{"compound": "Li₂ScTlS₂Se₂", "space_group": "#1", "system": "-1.5% uniaxial deformation along [010]", "method": "hybrid DFT (HSE06)", "longest Tl–neighbour distance in the first coordination sphere [angstrom]": 2.640, "average strain perpendicular to the loading direction [%]": 0.590}
{"compound": "KTlSeS", "space_group": "#46", "system": "+0.75% uniaxial deformation along [010]", "method": "DFT (r2SCAN)", "longest Tl–neighbour distance in the first coordination sphere [angstrom]": 2.688, "average strain perpendicular to the loading direction [%]": -0.129}
{"compound": "Rb₂TlI₃", "space_group": "#71", "system": "biaxial ε∥ = -0.75%, (001) plane", "method": "hybrid DFT (HSE06)", "longest Tl–neighbour distance in the first coordination sphere [angstrom]": 3.636, "lattice strain perpendicular to the (001) planes [%]": 0.646}